Simulation summary

[HSE06] alpha-quartz SiO2 [No. 154], Si-site Ge neighboring a vacancy on the O sublattice, N↑ − N↓ equivalent to 0 μB at q = +2 and 1 μB at q = +1 (remark: one charge is never the lowest (negative U); an unsure charge correction; other motions may carry the capture; the carrier changes its orbital on the way; one vibration describes it poorly; such barriers missed their lab check, and real ones can be far lower): Marcus capture barrier (electron capture at charge +2) = 0.83 eV